{"compound": "Li2ZnUO4", "space_group": "Cm", "method": "r²SCAN+U", "max. atomic moment [μB]": 1.62, "saturation magnetic polarisation Js [T]": 0.00, "energy advantage of parallel spin alignment over the best alternative arrangement [meV per magnetic atom]": -0.9}
{"compound": "HgZnSiTe4", "space_group": "I-4", "method": "r2SCAN meta-GGA", "optical dielectric constant": 9.99}
{"compound": "Th2SnPo", "space_group": "R-3m", "method": "r2SCAN meta-GGA", "calculated VBM–CBM gap [eV]": 0.0}
{"compound": "KAcS2", "space_group": "R-3m", "method": "r2SCAN meta-GGA", "formation energy from the elements [eV per atom]": -2.2}
{"compound": "Tb4N2Se3", "space_group": "C2/m, monoclinic", "system": "temperature: 300", "method": "r2SCAN meta-GGA", "highest principal lattice thermal conductivity (LTC) at 300 K from an r2SCAN phonon BTE calculation [W/(m K)]": 6.91, "average LTC at 300 K excluding isotope scattering, from r2SCAN Boltzmann transport calculations [W/(m K)]": 4.95, "τ_4ph⁻¹/τ_tot⁻¹ for heat-carrying modes (r2SCAN-BTE, T = 300 K) [%]": 12, "κ-weighted median phonon MFP (r2SCAN, BTE, 300 K) [nm]": 34.7}
{"compound": "K2NaAlAs2", "space_group": "Ibam", "method": "DD-RSH-CAM with spin-orbit coupling", "calculated VBM–CBM gap [eV]": 2.4}
{"compound": "intermetallic Li6AuZn", "space_group": "Fm-3m, cubic", "method": "r2SCAN meta-GGA", "net magnetic moment μ [Bohr magnetons per atom]": 0.0}
{"compound": "BiTaOF6", "space_group": "P21", "method": "r2SCAN meta-GGA", "volume per atom [Å³ per atom]": 16}